We ran HSE06+D3(BJ) on Au2Ga2Se3Te (space group R3m) (on the lattice of Tl2Ga2Se3Te) and found that its calculated band gap is 0.0 eV.
When ordered Sn0.5Ge0.5O (space group P21) is calculated with HSE06 hybrid DFT, the calculated band gap is 2.7 eV.
We ran HSE06 hybrid DFT on CaAuAg3 (space group I4mm) and found that its calculated band gap is 0.0 eV.
When hexagonal HgO (+4.5% (11-20) biaxial strain) is calculated with BLYP+D3, the calculated band gap is 0.6 eV. Experiment gives unstrained HgO (Pnma) a band gap of 2.2 eV.
We ran r2SCAN meta-GGA on AcKSe2 (space group R-3m) (-1% (0001) biaxial strain) and found that its calculated band gap is 2.9 eV.
When ordered In0.5Al0.5N (space group R3m) (-0.8% (10-10) biaxial strain) is calculated with MGGAC, the calculated band gap is 1.5 eV. When In0.5Al0.5N (alloy, wurtzite, P63mc) is measured, the optical gap is 2.56 eV (film, sputtered on sapphire, degenerate n-type 10^20-10^21 cm-3, Burstein-Moss shifted).
We ran RS-DDH on Ca2SnO4 (space group Pbam) (at p = 3 GPa) and found that its calculated band gap is 5.5 eV. In the lab, Ca2SnO4 (Pbam) at ambient pressure shows a band gap of 5.05 eV.
We ran AK13 on ordered Zn0.5Hg0.5S0.5Se0.5 (space group Cc) and found that its calculated band gap is 1.4 eV.
When AgHfNbO5 (space group C2/c) is calculated with HISS, the calculated band gap is 4.6 eV.
We ran TPSS on Ru2Cu (space group P63/mmc) and found that its calculated band gap is 0.0 eV.
When LiAgGa2S4 (space group I-42m) (+1.2% (001) biaxial strain) is calculated with GW (G₀W₀@r2SCAN), the calculated band gap is 2.8 eV.
We ran WC on Sr2LaTaO6 (space group C2/m) and found that its calculated band gap is 3.6 eV.